Computed values

| Compound | System | Theory | Remark | Result |
|---|---|---|---|---|
| OH/H-terminated Ge(100)-(2×1), one of each per dimer, with all OH groups on the same side of the dimer row | reaction O-H* + ZrCp(NMe2)3 → O-Zr(C5H5)(NMe2)2* + HNMe2 (first ligand exchange), periodic surface cell, 1.28 nm² | RPBE//r2SCAN+rVV10 | not checked against measurements | adsorption energy before reaction (negative if bound) 0.41 eV; reaction energy (from the separated reactants to the separated products) -0.56 eV; reaction energy (from the separated reactants to the separated products, at the best site found) -0.75 eV; reaction energy (from the separated reactants to the adsorbed products, before desorption) -0.05 eV; desorption energy of the gaseous product -0.51 eV |
| hydroxylated α-Al2O3(0001) slab carrying 15.3 bridging OH groups per square nanometre | reaction O-H* + BMe3 → O-BMe2* + CH4 (first ligand exchange), slab area 1.37 nm² per cell | RPBE//r2SCAN+rVV10 | not checked against measurements | adsorption energy before reaction (negative if bound) 0.32 eV; reaction energy (from the separated reactants to the separated products) -0.59 eV; reaction energy (from the separated reactants to the adsorbed products, before desorption) -0.50 eV; desorption energy of the gaseous product -0.09 eV |
| SiO2(101) surface (α-cristobalite) bearing 4.9 OH/nm² as single silanols | reaction O-Co(C5H5)* + N2H4 → O-Co(NHNH2)* + CpH (co-reactant's ligand exchange; following O-H* + CoCp2 → O-Co(C5H5)* + CpH; the grafted Co is bonded to one O and one OH of the surface), periodic surface cell, 1.63 nm² | r2SCAN+rVV10 | not checked against measurements; its electronic state is in doubt; the reference surface isn't in its lowest form | adsorption energy before reaction (negative if bound) -1.66 eV; reaction energy (from the separated reactants to the separated products, at the best site found) 1.08 eV; reaction energy (from the separated reactants to the adsorbed products, before desorption) -0.76 eV |
| H/Si(110) at a coverage of one H on every top-layer Si atom | etch step (*Si)(*SiH)2Si• + CHF3(g) → (*Si)(*SiH)2SiF + CHF2(g) (the dangling bond taking F from CHF3), supercell cross-section 1.25 nm² | RPBE//r2SCAN+rVV10 | not checked against measurements | adsorption energy before reaction (negative if bound) 0.10 eV; reaction energy (from the separated reactants to the separated products) -0.28 eV; reaction energy (from the separated reactants to the adsorbed products, before desorption) -0.20 eV; desorption energy of the gaseous product -0.08 eV |
| hydroxylated monoclinic HfO2(-111) surface bearing 2.3 terminal OH and 2.3 bridging OH per nm² | reaction O-H* + TiF4 → O-TiF3* + HF (first ligand exchange), slab area 1.31 nm² per cell | rev-vdW-DF2//r2SCAN+rVV10 | not checked against measurements | adsorption energy before reaction (negative if bound) -2.42 eV; reaction energy (from the separated reactants to the separated products) -1.49 eV; reaction energy (from the separated reactants to the adsorbed products, before desorption) -2.07 eV; desorption energy of the gaseous product 0.58 eV |
| a-Si3N4 surface at coverages of 4.3 nm⁻² for NH2 and 4.3 nm⁻² for NH | etch step (*N)SiF3 + HF(g) → *NH + SiF4(g) (HF breaking the last Si-N back bond; once the site has reacted with 2 HF; the site also has a dative bond to *NH2), reacting Si initially bonded to three F (1.61, 1.61, 1.63 Å) and two N (1.73, 2.15 Å), breaking the 1.73 Å bond, cell area 1.16 nm² | HSE06-D3(BJ)//r2SCAN+rVV10 with a CCSD(T) cluster correction | not checked against measurements; one patch of a glass that a learned potential made; one site of one small amorphous model; the surface is metastable, as it has a lower form | adsorption energy before reaction (negative if bound) -0.82 eV |
| GaN(10-10) with every surface Ga capped by one NH2 and every surface N by one H | reaction NH2* + MeOH → OMe* + NH3 (surface group's replacement), slab area 0.99 nm² per cell | RPBE//r2SCAN+rVV10 | not checked against measurements | adsorption energy before reaction (negative if bound) -0.11 eV; reaction energy (from the separated reactants to the separated products) -0.28 eV; reaction energy (from the separated reactants to the adsorbed products, before desorption) -0.11 eV; desorption energy of the gaseous product -0.17 eV |
| Si0.5Ge0.5(100) bearing OH at every dimer Si and H at every dimer Ge, on alternate sides of the dimer row | reaction O-H* + Ti(NMe2)4 → O-Ti(NMe2)3* + HNMe2 (first ligand exchange), periodic surface cell, 1.22 nm² | ωB97M-V//r2SCAN+rVV10 | not checked against measurements; one random arrangement of the alloy | adsorption energy before reaction (negative if bound) -0.92 eV; reaction energy (from the separated reactants to the separated products) -1.53 eV; reaction energy (from the separated reactants to the adsorbed products, before desorption) -1.82 eV; desorption energy of the gaseous product 0.29 eV |
| bare wurtzite ZnO(10-10) | reaction MeOH → OMe* + H* (dissociative adsorption), 1.34 nm² cell | r2SCAN+rVV10 | not checked against measurements | adsorption energy before reaction (negative if bound) -1.43 eV; reaction energy (from the separated reactants to the product) -1.03 eV; reaction energy (from the separated reactants to the product, at the best site found) -1.31 eV |
| (111)A-oriented GaAs with a clean 2×2 surface | reaction H2O(g) → OH* + H* (dissociative adsorption; OH goes to the Ga atom and H to the As atom) at two bonded surface atoms (bare Ga and bare As), periodic surface cell, 1.66 nm² | r2SCAN+rVV10 | not checked against measurements | adsorption energy before reaction (negative if bound) -0.53 eV; reaction energy (from the separated reactants to the product) -0.24 eV |
| clean r-TiO2(110) | reaction H2O → OH* + H* (dissociative adsorption), periodic surface cell, 1.15 nm² | rev-vdW-DF2//r2SCAN+rVV10 | not checked against measurements; sensitive to the slab's thickness | adsorption energy before reaction (negative if bound) -0.97 eV; reaction energy (from the separated reactants to the product) -1.05 eV |
| hydroxylated monoclinic ZrO2(001) with 7.5 bridging OH/nm² | reaction O-H* + Ta(NMe2)5 → O-Ta(NMe2)4* + HNMe2 (first ligand exchange), periodic surface cell, 1.07 nm² | HSE06-D3(BJ)//r2SCAN+rVV10 | not checked against measurements | adsorption energy before reaction (negative if bound) -1.39 eV; reaction energy (from the separated reactants to the separated products) -0.94 eV; reaction energy (from the separated reactants to the separated products, at the best site found) -1.95 eV; reaction energy (from the separated reactants to the adsorbed products, before desorption) -1.84 eV; desorption energy of the gaseous product 0.90 eV |
| bare Rh(111) | reaction RuCp2 → Ru(C5H5)* + C5H5* (dissociative adsorption), 0.99 nm² cell | r2SCAN+rVV10 | not checked against measurements; r2SCAN+rVV10's magnetism here may be an artefact | adsorption energy before reaction (negative if bound) -1.25 eV |